Simulation summary

1. W4Mn3 (R-3m): DFT (PBEsol) net magnetization 0.5 μB/atom